{"formula": "4-layer stack of MoSi2N4 in AbBcBbA BcCaCcB CaAbAaC BcCaCcB stacking", "case": "sites lettered from the bottom, anions in capitals", "xc": "HSE06 on r²SCAN+rVV10 geometries", "remark": "not checked against measurements", "absolute Γ-point VBM position (referenced to the vacuum above) [eV]": -5.734, "fraction of the VBM state localized on layer 1 from the bottom [%]": 89, "fraction of the VBM state localized on layer 2 from the bottom [%]": 10, "fraction of the VBM state localized on layer 3 from the bottom [%]": 0.00, "fraction of the VBM state localized on layer 4 from the bottom [%]": 0.00, "K-point conduction-band minimum (CBM) measured from the upper-surface vacuum level [eV]": -3.620}
{"formula": "clean Au(111)", "case": "ordered monolayer of the amine C12H27N (R-NH2 → RNH2*, R = dodecyl), 4.58 molecules per nm², 1 per cell", "xc": "optB88-vdW on rev-vdW-DF2 geometries", "remark": "not checked against measurements; without the herringbone reconstruction", "energy of reaction per attached molecule starting from the unfunctionalised substrate and the gas (negative if downhill) [eV]": -1.85}
{"formula": "SiCl4 adsorbed on Ni-terminated δ-Ni2Si(100) (axes b < a < c) precovered with 7.6 O per nm²", "case": "1.05 nm² cell", "xc": "optB88-vdW//rev-vdW-DF2", "remark": "the same calculation in rev-vdW-DF2 missed its lab check on clean surfaces; the surface itself rearranges; the layer rearranges into a lower form than its reference; may include a further rebuilding of the surface", "adsorbate binding energy (negative = attractive) [eV]": -0.79, "coverage-induced change in adsorption energy from the clean surface (positive if weaker) [eV]": 0.19}
{"formula": "reaction NiCp(NO)* + H* → Ni(NO)* + CpH* on Al-terminated Ni2Al3(10-11)", "xc": "rev-vdW-DF2", "remark": "this method puts whole depositions too far uphill; a ligand is bound by another atom than usual", "ΔE_rxn (species adsorbed separately) [eV]": -0.46}